DFT results

BaAu12 (I4/mmm) was studied in r2SCAN, where its unscreened Drude ħω_p equals 4.81 eV, its minimum unscreened ħω_p over polarizations equals 4.45 eV, its −ε′/ε″ (633 nm) equals 0.91, its solar-weighted absorptance of an optically thick sample equals 33 %, its visible transmittance T_vis at a film thickness of 10 nm equals 39 % and its width of the hyperbolic region equals 0.00 eV.